- amorphous Al2O3 with 7.2 OH per nm², trimethylaluminium adsorbed on a full inhibitor layer of acetic acid (bound by AcOH + OH* → C2H3O2* + H2O; 5.4 per nm²), less one molecule per cell,, 1.11 nm² cell, gas at 10 Pa: transition-state theory on r²SCAN+rVV10 (remark: not checked against measurements; one patch of a glass that a learned potential made; the reference layer relaxed to a lower form; the slab has a lower form; with estimated vibrations) log10 of the equilibrium fractional coverage by the intact molecule, ignoring reactions (250 °C) -0.8
- OH-terminated amorphous SiO$_{2}$ (4.1 OH nm⁻²), bis(cyclopentadienyl)ruthenium adsorbed, 1.45 nm² slab cell, gas phase at 10 Pa: transition-state theory on r²SCAN+rVV10 (remark: not checked against measurements; one patch of a glass that a learned potential made; the slab has a lower form) log10 of the equilibrium fractional coverage by the intact molecule, ignoring reactions (250 °C) -3.6
- NH$_{2}$/NH-terminated amorphous Si$_{3}$N$_{4}$ (4.3 NH$_{2}$/nm², 4.3 NH/nm²), HfCl4 adsorbed on a full inhibitor layer of benzotriazole (bound by benzotriazole + NH2* → C6H4N3* + NH3; 3.4 per nm²), less one molecule per cell,, 1.16 nm² slab cell, gas phase at 10 Pa: transition-state theory on rev-vdW-DF2//r²SCAN+rVV10 (remark: not checked against measurements; one patch of a glass that a learned potential made; the slab has a lower form; with estimated vibrations) log10 of the equilibrium fractional coverage by the intact molecule, ignoring reactions (250 °C) -4.3
- clean Cu(111), Hf(NO3)4 adsorbed on a full inhibitor layer of acetylacetone (enol) (bound by Hacac → C5H7O2* + ½ H2; 2.7 per nm²), 1.48 nm² slab cell, gas phase at 10 Pa: transition-state theory on rev-vdW-DF2//r²SCAN+rVV10 (remark: not checked against measurements; the inhibitors move aside, over an unknown barrier; with estimated vibrations) log10 of the equilibrium fractional coverage by the intact molecule, ignoring reactions (250 °C) -2.9
- bare Ru(0001), tetrakis(dimethylamido)hafnium adsorbed on a full inhibitor layer of 1-hexyne (bound by BuCCH → C6H9* + ½ H2; 6.3 per nm²), less one molecule per cell,, 1.57 nm² cell, gas at 10 Pa: transition-state theory on optB88-vdW//r²SCAN+rVV10 (remark: not checked against measurements; with estimated vibrations) log10 of the equilibrium fractional coverage by the intact molecule, ignoring reactions (250 °C) -8.5
- OH-terminated amorphous HfO$_{2}$ (6.7 OH nm⁻²), tetrakis(ethylmethylamido)hafnium adsorbed on a full inhibitor layer of butanethiol (bound by BuSH + OH* → C4H9S* + H2O; 3.3 per nm²), less one molecule per cell,, 1.19 nm² slab cell, gas phase at 10 Pa: transition-state theory on r²SCAN+rVV10 (remark: not checked against measurements; one patch of a glass that a learned potential made; with estimated vibrations) log10 of the equilibrium fractional coverage by the intact molecule, ignoring reactions (250 °C) -6.5
- clean W(110), bis(cyclopentadienyl)dimethylhafnium adsorbed on a full inhibitor layer of 3-hexyne (bound by hexyne → C6H9* + ½ H2; 3.4 per nm²), less one molecule per cell,, 1.48 nm² slab cell, gas phase at 10 Pa: transition-state theory on r²SCAN+rVV10 (remark: not checked against measurements; with estimated vibrations) log10 of the equilibrium fractional coverage by the intact molecule, ignoring reactions (250 °C) -7.0
- TiN(100) (clean surface), tetrakis(dimethylamido)molybdenum adsorbed, 1.16 nm² slab cell, gas phase at 10 Pa: transition-state theory on rev-vdW-DF2//r²SCAN+rVV10 (remark: not checked against measurements; crowded by its periodic images) log10 of the equilibrium fractional coverage by the intact molecule, ignoring reactions (250 °C) 0.0
- OH-terminated amorphous Ta$_{2}$O$_{5}$ (4.7 OH nm⁻²), HfCl4 adsorbed on a full inhibitor layer of aniline (bound by aniline + OH* → C6H6N* + H2O; 3.9 per nm²), 1.27 nm² slab cell, gas phase at 10 Pa: transition-state theory on rev-vdW-DF2//r²SCAN+rVV10 (remark: not checked against measurements; one patch of a glass that a learned potential made; the slab has a lower form; with estimated vibrations) log10 of the equilibrium fractional coverage by the intact molecule, ignoring reactions (250 °C) -8.4
- clean Mo(110), (cyclopentadienyl)trimethoxohafnium adsorbed, 1.12 nm² slab cell, gas phase at 10 Pa: transition-state theory on r²SCAN+rVV10 log10 of the equilibrium fractional coverage by the intact molecule, ignoring reactions (250 °C) 0.0
- clean (001) surface of C54-TiSi$_{2}$, MoO2Br2 adsorbed, 1.57 nm² slab cell, gas phase at 10 Pa: transition-state theory on rev-vdW-DF2//r²SCAN+rVV10 (remark: not checked against measurements; includes a rearrangement of the surface; the slab has a lower form) log10 of the equilibrium fractional coverage by the intact molecule, ignoring reactions (250 °C) 0.0